[r2SCAN on r2SCAN+rVV10 geometries] clean (110) surface of NiAl, C atom (in CO; bonded to O, and to Ni of the surface) of reacted Ni(CO)4 (split into C3NiO3 (on Al and Ni) and CO (on Ni)), 1.08 nm⁻² coverage (remark: other products may be lower): C Bader charge (ground state) = 0.90 e, net Bader charge of the core-ionized carbon atom, core-hole charge included = 0.20 e, adsorbate's uptake of Bader electrons in response to core ionisation (overstates the charge transfer) = 1.11
[HSE06-D3(BJ)//r2SCAN+rVV10] OH-terminated amorphous InGaZnO4 (6.9 OH/nm²), reaction O-Ta(NtBu)(NEt2)2* + H2O → O-Ta(NtBu)(NEt2)(OH)* + HNEt2 (co-reactant's ligand exchange; following O-H* + Ta(NtBu)(NEt2)3 → O-Ta(NtBu)(NEt2)2* + HNEt2; the grafted Ta is bonded to two O of the surface), 1.16 nm² slab cell (remark: not checked against measurements; one patch of a glass that a learned potential made; the reference surface relaxed to a lower form): adsorption energy before reaction (negative if bound) = -0.95 eV, ΔE_rxn from the separated reactants to the separated products = -0.09 eV, overall reaction energy at the best site found, separated reactants to separated products = -0.38 eV, reaction energy from separated reactants to adsorbed products, before desorption = -0.70 eV, desorption energy of the gaseous product = 0.61 eV
[DFT-PBEsol] tetragonal-phase Hf0.5Zr0.5O2 with space group P42/nmc, εxx = εyy = -2% referred to the polar phase's (101) plane, this phase's own lowest-energy orientation, one SQS realization, Hf16Zr16O64 (remark: not checked against measurements): one third of the trace of the optical dielectric tensor = 5.38
[DFT-PBEsol] Ru [P63/mmc], surface step with line direction [-12-10] on the (10-10) plane, (40-41) vicinal slab, no reconstruction, step height 1 layer, terrace width 16.9 Å, short first interlayer spacing on the terrace, second-lowest-energy step-edge termination (PBEsol), minimum coordination number 6 at Ru, evaluated at the Ru site of coordination number 6 within 3.15 Å: outward displacement from the bulk position normal to the vicinal surface = -0.24 Å, mean bond strain with respect to the bulk crystal = -4.0 %, centre of the occupied d band (εd − EF) = -2.46 eV
[a collision-limit estimate on CCSD(T)//PBE0-D3(BJ)] the gas-phase reaction AlH2(CF3) → AlH(CF3) + H (remark: not checked against measurements): log10(k∞,max/s⁻¹) at 200 °C = -22.8, log10(k∞,max/s⁻¹) at 300 °C = -15.9, log10(k∞,max/s⁻¹) at 400 °C = -11.1
[DFT-HSE06] In-Ga-Zn oxide (amorphous, 3:1:1 metal atomic ratio), O vacancy (charge +1; the missing O was bonded to 2 In, 1 Ga and 1 Zn; nearest metals Ga at 1.6 Å, In at 2.2 Å, In at 2.3 Å, Zn at 2.6 Å and Ga at 3.2 Å) (remark: not checked against measurements; a learned potential made the glass; the structure isn't a minimum in HSE06; it may ionize in a larger cell): energy relative to the average of the two neighboring charge states (positive if this form is never stable) = 0.96 eV
[LC-ωPBE-D3(BJ)/SMD//B3LYP-D4] aqueous reaction Si(NH2)(OH)2-NH2 + HF + H3O⁺ (Si–N cleavage, silicon nitride cluster model), extra explicit H2O: 3, etchant: 1 mol/L, preassociated, mechanism: associative, path: alternative to lowest found (remark: this method missed its lab check; ωB97M-V's Si-N barriers are far below those from measured etch rates): ΔG‡(25 °C, largest rise from reactants or any earlier minimum) = 53.2 kJ mol⁻¹
[DFT-r2SCAN] NiSi [Pnma], S trapped at a vacancy of Ni, S next to 4 Si and 1 Ni, including the vacancy's formation, S taken from S2 gas, removed Ni referred to the pure element (remark: not checked against measurements): solution energy without ZPE correction = 2.97 eV, dissolution energy including zero-point vibrational energy = 3.00 eV
[PBE0-D3(BJ)] gas-phase reaction Hf(NCO)(OMe)3 → Hf(OMe)3 + NCO: length of the Hf-N bond to the dissociating ligand before dissociation = 2.055 Å, Wiberg-Mayer bond order to the leaving group (total) = 0.75, relaxed force constant of the dissociating bond = 285 N/m, net charge on the dissociating ligand in the undissociated reactant from Bader analysis = -0.73 e, unrelaxed electronic dissociation energy = 549 kJ mol⁻¹
[LAK + defect scattering theory] Al5W [P6322], interstitial Cl (remark: not checked against measurements; only the initial slope, as a whole at.% may add far less): orientationally averaged specific residual resistivity (dilute limit) = 20.4 μΩ cm per at.%
[DFT-HSE06] monoclinic HfO2, Mo substituting for Hf (Mo_Hf), charge -3, spin 1/2, about C1 symmetry, nucleus: O with 3 Hf at 2.08 to 2.14 Å, 2.77 Å from the atom with the most spin (remark: this charge is never the stable one): spin-up minus spin-down p occupation in the atom's PAW sphere = 0.013 electrons
[r2SCAN+rVV10] rutile TiO2, (110) film clamped to the lattice of RhO2, space group Cmm2, the ideal rutile cell's axes a ≤ b (remark: not checked against measurements; the cell is polar, so this may be a frozen ferroelectric's response; undoped rutile TiO2 comes out much too soft): ionic polarisation using formal charges = 26.0 μC/cm2
[r2SCAN-D4//ωB97X-D3(BJ)] dissociative electron attachment to gas-phase TiCl2I yielding TiClI⁻ + Cl (remark: not checked against measurements; a ground state's spin is unsure): thermochemical onset at 0 K = 3.06 eV
[DFT-r2SCAN] Sc-substituted polar orthorhombic HfO2 with Sc on 6.25% of cation sites, having compensating vacancies on 1.56% and uncompensated vacancies on 1.56% of its O sites, stress-free, Hf30Sc2O62 SQS supercell, one configuration (remark: not checked against measurements): lattice constant a = 5.235 Å, b-axis lattice constant = 5.026 Å, cell length c = 5.063 Å
[r2SCAN+rVV10] aluminum-doped wurtzite ZnO (8.33% of the cation sites) with 4.17% compensating cation vacancies, stress-free, Zn42Al4O48 SQS supercell, one configuration: effective number of nearest neighbors of Zn = 4.0, mean Zn bond length = 1.964 Å, effective number of nearest neighbors of Al = 3.9, mean Al bond length = 1.777 Å, effective number of nearest neighbors of O = 3.7, mean O bond length = 1.938 Å
[LAK on r2SCAN geometries] amorphous In-Ga-Zn oxide (In:Ga:Zn = 2:1:3), O atom (bonded to 2 In and 1 Zn; to 3 In and 1 Zn without the defect; 2.72 Å from the defect) at an O vacancy (charge 0; the missing O was bonded to 1 In and 2 Zn; nearest metals In at 1.2 Å, Zn at 2.3 Å, Zn at 2.4 Å, In at 3.0 Å and Zn at 3.1 Å) (remark: such values missed their lab check; a learned potential made the glass; includes a lasting rearrangement of the glass): ¹⁷O quadrupole coupling C_Q (eQV_zz/h) = 5.67 MHz
[DFT-PBEsol] Al at the coincidence interface of Mo(110) with bcc Ta(110), one solute atom per 0.63 nm², matched at 9:8 surface cells, rotated by 19.5°, Ta strained by 1.1% and 1.1% (remark: not checked against measurements; an idealized interface, with no sites tried inside the Ta; an atom of the conductor has entered the other material): impurity segregation energy from substitutional solution in bulk molybdenum, energetically most favourable site (negative if bound) = 0.14 eV
[r2SCAN+rVV10] Si0.5Ge0.5(100)-(2×1), with one H on each dimer atom, etch step (*Ge)2SiH2 → the surface without it + SiH2(g) (SiH2 leaving; once the site has reacted with 1 H2), at the Si that starts bonded to H at 1.49, H at 1.49, Ge at 2.38 and Ge at 2.38 Å, whose 2.38 Å bond breaks, 1.22 nm² cell (remark: one random arrangement of the alloy): dipole moment change Δμz per cell (z pointing out of the surface, after minus before the step, any volatile product removed) = -0.05 e Å
[DFT-PBEsol] (101) surface of α-cristobalite SiO2 with 4.9 Q³ silanols/nm², band of the Si-O stretch of OH bonded to Si (mixed with the motion of the slab's own bonds; the higher in wavenumber of 2 such; one mode per cell) at the reacting site after the step O-H* + Hf(MeCp)2Me(OMe) → O-Hf(MeCp)2(OMe)* + CH4, lateral cell size 1.6 nm² (remark: such values missed their lab check in r2SCAN+rVV10; the product may have lower forms): harmonic vibrational wavenumber ν̃ = 1005 cm-1
[r2SCAN ΔSCF] monoclinic-phase HfO2(001) capacitor with TaC(001) electrodes, O atom (bonded to 4 Hf at 2.07 to 2.36 Å; 5.0 Å into the monoclinic HfO2(001) from the electrode's outer plane) in a stack (remark: atoms' shifts narrowly missed their lab check; one small model of the interface; the oxide's binding energies are probably too high): binding energy of the oxygen 1s core level from the Fermi energy, calibrated using one experimental line = 531.95 eV
[ωB97M-V//ωB97X-D3(BJ)] gas-phase dissociative ionization e⁻ + Hf(OMe)4(PH3) → Hf(OMe)4⁺ + PH3 + 2 e⁻ (remark: not checked against measurements): thermochemical onset at 0 K = 9.21 eV
[PBEsol (partly with r2SCAN force constants) + T-matrix and Boltzmann transport] α-Al2O3 [R-3c], Sr on Al's site, charge -1, Sr relaxed off the site, no free-carrier scattering, 1e20 defects/cm³, averaged over directions (remark: the same calculation in r2SCAN missed its lab check on dopants that give free carriers; the defect's scattering is probably a little low): phonon thermal conductivity at room temperature with defect-induced force-constant changes but no mass difference = 29.3 W/mK
[LAK on r2SCAN geometries] amorphous Ga-Zn oxide (Ga:Zn = 1:5), Zn atom (bonded to 4 O; 2.54 Å from the defect) at interstitial H (charge -1; as a hydroxyl; nearest metals Zn at 2.2 Å, Ga at 2.3 Å, Zn at 2.5 Å, Zn at 2.6 Å and Zn at 2.7 Å) (remark: such values missed their lab check; a learned potential made the glass; metals trap two of the electrons, and in HSE06 such forms are almost never as stable as charge +1; includes a lasting rearrangement of the glass): C_Q(⁶⁷Zn) = -29.7 MHz
[DFT-r2SCAN] WSi2 [I4/mmm], interstitial Au: Au Bader charge = -2.64 e, Au site moment, m(Au) = 0.0 μ_B, relaxation volume ΔV_rel = 28.9 Å³, d_min(Au-Si) = 2.23 Å, d_min(Au-W) = 2.67 Å
[DFT-r2SCAN] F_O in a-In2O3, +1 charge state, F as fluoride coordinated to three In atoms at 2.19, 2.30 and 2.31 Å (remark: a learned potential made the glass): ω_max of the defect (harmonic, host fixed) = 335 cm-1, Bader effective charge of that F = -0.79 e
[PBEsol (partly with r2SCAN force constants) + T-matrix and Boltzmann transport] ZnO, P substituting for O (P_O), charge state -1, free-carrier scattering neglected, defect concentration 1 × 10²⁰ cm⁻³, directionally averaged (remark: the same calculation in r2SCAN missed its lab check on dopants that give free carriers; the change in the bonds probably reaches beyond the atoms calculated): κ_lat at room temperature with the defects modeled as pure mass disorder = 45.9 W/mK
[DFT-r2SCAN] Cl interstitial in 2:1:1 (In:Ga:Zn) amorphous In-Ga-Zn oxide, at a site where it rests at charge -1 as a chloride ion, with Cl bonded to Zn at 2.31 Å, In at 2.71 Å, In at 2.88 Å, In at 2.98 Å, Fermi level at the conduction band minimum, against ½Cl2 (remark: a learned potential made the glass; not checked against measurements; one site in one model): energy required to form the defect in charge state -1 = -1.55 eV
[PBE0-D3(BJ)] gas-phase reaction PH2(tBu) + NH3 → PH(tBu)(NH2) + H2 (remark: not checked against measurements; the barrier from the reactants' complex may be much higher): enthalpy of activation, ΔH‡, at T = 298 K for a single step, with separated reactants as the zero of enthalpy = 230.6 kJ mol⁻¹, S(TS) − ΣS(separated reactants) at 298 K and 1 bar, one step = -155 J/(mol K)
[r2SCAN+rVV10] Ga-adatom-stabilized clean GaN(0001)-(2×2) surface, neutral Mg atom on Ga's site, 1.05 nm² slab cell (remark: the polar slab has an unscreened field): mean length of the Mg atom's bonds to the host (in an adatom's place) = 2.70 Å, mean length of the Mg atom's bonds to the host (in the top atomic layer (a site that bears an adatom)) = 2.23 Å, mean length of the Mg atom's bonds to the host (in the top atomic layer (a threefold site)) = 2.02 Å, d_mean of the Mg–host bonds, Mg in the 3rd atomic layer = 2.06 Å, mean length of the Mg atom's bonds to the host (in the fifth atomic layer) = 2.05 Å
[HSE06 on r2SCAN geometries] amorphous In-Ga oxide (In:Ga = 1:1), In atom (neighbours O at 2.04, 2.05 and 2.11 Å; nearest metal Ga at 3.02 Å; 1.97 Å from the defect) at an O vacancy holding one H (charge 0; as H on metal; the missing O was bonded to 3 Ga; nearest metals Ga at 1.8 Å, In at 2.0 Å, Ga at 2.7 Å, Ga at 3.3 Å and Ga at 3.4 Å) (remark: not checked against measurements; a learned potential made the glass; this method's Ga and In couplings were 30 to 70% too small in two measured radicals; the isotropic part lacks core polarization; this form is never the stable one in HSE06): isotropic hyperfine interaction with the indium-115 nucleus = 843 MHz, weakest principal hyperfine coupling to the indium-115 nucleus = 763 MHz, ¹¹⁵In hyperfine coupling tensor principal component (intermediate in magnitude) = 773 MHz, A_max(¹¹⁵In) (hyperfine principal value of largest magnitude) = 994 MHz
[DFT-HSE06] monoclinic ZrO2, Na interstitial (Na_i) (remark: a lower state may be missing; the host's gap may be too narrow; this method missed its lab check): charge-state transition level (0/1+) referenced to the VBM = 5.02 eV, charge-state transition level (0/1+) under the CBM = 0.25 eV
[DFT-r2SCAN] In-Ga-Zn oxide (amorphous, 1:4:1 metal atomic ratio), O atom (bonded to 1 In and 2 Ga; 3.67 Å from the defect) at interstitial H (charge -1; as a hydroxyl; nearest metals Ga at 2.4 Å, Zn at 2.6 Å, In at 2.8 Å, In at 2.9 Å and Ga at 3.2 Å) (remark: not checked against measurements; a learned potential made the glass; metals trap two of the electrons, and in HSE06 such forms are almost never as stable as charge +1; without the cell's charged background, about 0.2 eV higher per unit of positive charge; with the core hole its sign may differ): O 1s binding energy shift in the initial-state approximation, relative to the O mean in the pristine film = 0.04 eV, initial-state O 1s core-level shift (CLS) from the same atom's binding energy in the pristine structure = -0.21 eV